Calculated properties

the reaction CH2CCHCCH* → CH2CCHC* + CH* on Sc/Si-terminated ScSi(010) (axes c < a < b)
functional: rev-vdW-DF2
remark: this method missed its lab check
energy barrier for the surface reaction from the adsorbed initial state: 1.13 eV
transition-state energy referenced to the vapor-phase reactant: -2.49 eV

Si, selenium–selenium complex (Se_Si–Se_Si), most stable configuration of each charge state
functional: DD-r2SCAN
(+1/0) charge transition level above the VBM: 0.92 eV
pressure dependence of the (+1/0) level above EV, d(ET − EV)/dP: -10 meV/GPa
pressure coefficient of EC − ε(+1/0): -7 meV/GPa

thermal ALD of Ir on Ir(100) from Ir(acac)(CO)2, then O2, doses: 10 Pa for 2 s then 100 Pa for 10 s, with 5 s purges, acac: acetylacetonate
functional: a mean-field microkinetic model on optB88-vdW//rev-vdW-DF2 (worse than guessing on published processes)
remark: this model missed its lab check; the model has no sink for the precursor's carbon, so any that stays limits growth
minimum temperature of the ALD window, scanned from 50 to 400 °C: 50 °C

Mo_Al defect near the amorphous Al2O3/1L MoS2 interface, interface 1, depth 2.0 Å into a-Al2O3, 4 oxygen neighbors
functional: TASK
remark: one site in one model; the glass itself may hold the carrier; includes a wider rearrangement of the stack; the defect moves or rebonds away from this site; not converged with the cell's size; an unsure charge correction; the same calculation in HSE06 missed its lab check
defect level (+3/+2) above the valence band edge of monolayer MoS2: 0.41 eV

AbBcBbA BcCaCcB-stacked bilayer MoGe2N4 with parallel layer orientation, site order: bottom to top, uppercase = anion
functional: rev-vdW-DF2
remark: not checked against measurements
theoretical band gap Eg: 0.85 eV

amorphous In-Ga oxide (In:Ga = 3:1), O atom (neighbours Ga at 1.92 Å (which has 4 O), In at 2.21 Å (5 O), In at 2.32 Å (5 O), In at 2.48 Å (6 O); 3.15 Å from the defect) at an O vacancy holding one H (charge +1; as H on metal; the missing O was bonded to 2 In and 2 Ga; nearest metals Ga at 1.9 Å, In at 2.3 Å, Ga at 2.4 Å, In at 2.5 Å and Ga at 3.4 Å)
functional: DFT-r2SCAN
remark: such values missed their lab check; a learned potential made the glass; the structure isn't a minimum in HSE06; includes a lasting rearrangement of the glass
¹⁷O quadrupolar coupling constant C_Q: 2.79 MHz
EFG asymmetry parameter η: 0.73

Cl2 adsorbed on hydroxylated bixbyite In2O3(111), with 3.4 bridging OH per nm², coverage 0.56 per nm², intact
functional: r2SCAN+rVV10
remark: partly dissociated, with a bond stretched by over 18%; a bond of the surface opens
surface preparation energy (distortion to the adsorption geometry): 0.97 eV
deformation energy of the adsorbate: 0.81 eV
interaction energy of the deformed adsorbate and surface: -2.75 eV
adsorption energy contribution from nonlocal vdW correlation: -0.28 eV
adsorption ΔZPE: 0.03 eV
maximum harmonic frequency of the adsorbate: 303 1/cm

clean Rh(111) surface, N atom (in a molecule with no bond to the surface; bonded to 2 C and Si) of intact adsorbed SiH3(NiPr2), coverage = 1.01/nm2
functional: PBEsol ΔSCF on r2SCAN+rVV10 geometries
remark: its lab check passed, but had no case like this; at best metastable, as a reacted form is lower; the hole is probably overscreened in this small cell
N 1s binding energy (referenced to the Fermi level, calibrated to one measured line): 397.92 eV

amorphous InGaZnO4 quenched at 270 K/ps, In atom (with a share of the trapped electrons; neighbours O at 2.09, 2.16, 2.23 and 2.49 Å; nearest metal In at 2.75 Å; 3.03 Å from the defect) at interstitial H (charge -1; as a hydroxyl; nearest metals Zn at 2.3 Å, Zn at 2.4 Å, In at 3.0 Å, Ga at 3.0 Å and In at 3.0 Å)
functional: LAK ΔSCF on r2SCAN geometries
remark: not checked against measurements; a learned potential made the glass; metals trap two of the electrons, and in HSE06 such forms are almost never as stable as charge +1; without the cell's charged background, about 0.2 eV higher per unit of positive charge
In 3d XPS binding energy shift vs. the mean over In atoms in the defect-free film: 0.01 eV

AlOs [Pm-3m], tantalum atom occupying an osmium lattice site
functional: DFT-r2SCAN
q_Bader(Ta): 0.88 e
Ta magnetic moment: 0 μB
trace of the relaxation volume tensor: 6.4 Å³
closest Ta-Al contact: 2.74 Å
closest Ta-Os contact: 2.87 Å

acid attack by aqueous H3O⁺ on the silicon nitride model cluster SiF3-N(SiH3)2 with hydrolysis of its Si–N bond, no further explicit waters, etchant at 1 mol/L, associative path
functional: ωB97M-V/C-PCM//B3LYP-D4
remark: this method missed its lab check; the change with temperature is unreliable; with so few waters the barrier may be far off; ωB97M-V's Si-N barriers are far below those from measured etch rates
per-bond log10 TST rate (rate in s⁻¹) for 1 M etchant at T = 80 °C: -0.8
per-bond log10 TST rate (rate in s⁻¹) for 1 M etchant at T = 160 °C: 0.5

Ni(CO)2 adsorbed on the Al-terminated Ni2Al3(10-11) surface
functional: rev-vdW-DF2
adsorbate net charge from Bader charge analysis: -2.07 e
adsorption-induced work function change at a coverage of one adsorbate per 1.21 nm²: 0.59 eV
maximum harmonic vibrational wavenumber of the adsorbate: 1949 1/cm